DFT results

[band alignment in G0W0 (on r2SCAN's bands)] LiSO3Cl (C2/m), (001) surface: ionization energy (G0W0) = 10.06 eV, depth of the G0W0 conduction band minimum below the vacuum level at the most stable surface = 1.34 eV
[r2SCAN] cubic K2 Np1 O6 Y1 (Fm3̄m): formation energy per atom = -2.87 eV atom⁻¹
[r2SCAN] La3Mg3Ni2Ag (P-62m), (21-30) surface, no spin: surface energy = 0.88 J/m²
[r2SCAN+U] NaNi2MnO6 (C2), neutral O vacancy, O-rich: defect formation enthalpy ΔHf = 1.89 eV
[PBE] tetragonal Sn2 Th3(111) surface (P4/mbm): surface energy = 1.17 J/m²
[r2SCAN] orthorhombic K2 O6 P1 V1 (P2₁2₁2), O self-interstitial: O binding energy (one added atom) = -0.79 eV, volume change on inserting one O atom = 36.9 Å3, change in total magnetic moment of the cell on adding one O atom = 0.00 μB
[r2SCAN+rVV10] α-ZrNI (Pmmn): net magnetization = 0.00 μ_B/atom
[HSE06+D3] hexagonal B2 La1 N3 (P6/mmm): calculated smallest direct gap = 1.16 eV, D_calc = 3.66 g/cm3, decomposition energy (negative if stable) = 451 meV per atom
[r2SCAN+rVV10] MgICl (P-3m1), (10-13) surface: surface energy = 0.20 J/m²
[DD-r2SCANH with spin-orbit coupling] orthorhombic Hf1 O4 Sr2 (Pbca): bandgap difference (lowest direct − fundamental, DD-r2SCANH) = 0.04 eV
[r2SCAN] rhombohedral K13 Mg1 O4 P1 Te6 (R3̄m): formation energy per atom = -1.64 eV atom⁻¹
[r2SCAN+rVV10] cubic Lu1 Pt1 Sn1(110) surface (F4̄3m): workfunction = 3.95 eV